rev-vdW-DF2 gives the band of the bend of OH bonded to two Hf (the lower in wavenumber of 2 such; one mode per cell) at the reacting site before the step O-H* + AlMe3 → O-AlMe2* + CH4 on hydroxylated monoclinic HfO<sub>2</sub>(-111) with terminal and bridging OH densities of 2.3 and 2.3 nm⁻² respectively (in-plane cell area of 1.3 nm²) (remark: such values missed their lab check in r2SCAN+rVV10) a harmonic wavenumber of 947 cm⁻¹.

r²SCAN+rVV10 gives the etch step (*O)3SiCl + HCl(g) → (*O)2SiCl2 + *OH (HCl breaking the Si-O back bond) on SiO<sub>2</sub>(101) (α-cristobalite, 4.9 Cl/nm²) (simulation cell of 1.63 nm²) a zero-point vibrational energy (ZPVE) correction to the barrier height from the adsorbed state of 0.08 eV, a zero-point energy correction to the TS energy with respect to the isolated reactants of 0.12 eV, a ZPE correction to E<sub>ads</sub> (before reaction) of 0.03 eV and a ΔZPE of reaction, from isolated reactants to product of 0.13 eV.